Simulation summary

C26H26N2O3S (P1) / r²SCAN+rVV10 / electron mass (at 2° from a) 5.0 m_e / electron mass (at 10° from the normal to the ac plane) 23 m_e
Mg7(HAsO4)4(AsO4)2 (P-1, No. 2) / r2SCAN / electron mass (at 18° from the normal to the bc plane) 0.44 m_e / electron mass (at 19° from [01−1]) 0.46 m_e / electron mass (at 8° from [1−1−1]) 0.48 m_e
EuTmCuS3 (Cmcm, No. 63) / r2SCAN / electron mass (along a) 0.47 m_e / electron mass (along c) 1.2 m_e / electron mass (along b) 1.4 m_e
copper(I) sulfide (Cu2S) (Pnma, No. 62) / r2SCAN / electron mass (along b) 0.17 m_e / electron mass (along c) 0.21 m_e / electron mass (along a) 0.21 m_e
InGa2Sb3 (Cc, No. 9) / r²SCAN+rVV10 / electron mass (at 3° from the normal to the ab plane) 0.026 m_e / electron mass (across that direction) 0.027 m_e
Y2I2Cl (C2/m) / r²SCAN+rVV10 / electron mass (along b) 0.94 m_e / electron mass (along c) 0.99 m_e
HgHfGeO5 (C2/c, No. 15) / r2SCAN / electron mass (along b) 0.39 m_e / electron mass (at 14° from the normal to the bc plane) 0.48 m_e / electron mass (at 14° from c) 0.61 m_e
Tl2CdCl4 (Pbam, No. 55) / r²SCAN+rVV10 / electron mass (along c) 0.29 m_e / electron mass (along a) 1.4 m_e / electron mass (along b) 2.2 m_e
La4CoO8 (Cmmm, No. 65) / r²SCAN+U / electron mass (along b) 1.9 m_e / electron mass (along a) 3.1 m_e / electron mass (along c) 17 m_e
CdMoPoO6 (P-42_1m, No. 113) / r²SCAN+rVV10 / electron mass (in the ab plane) 1.0 m_e / electron mass (along c) 7.6 m_e
Ca2CoIrO6 (P-1, No. 2) / r²SCAN+U / electron mass (at 4° from [111]) 1.5 m_e / electron mass (at 3° from [1−11]) 2.4 m_e / electron mass (at 19° from [11−1]) 3.8 m_e
MgHg2F6 (P4_2/mnm, No. 136) / r2SCAN / electron mass (in the ab plane) 0.48 m_e / electron mass (along c) 0.46 m_e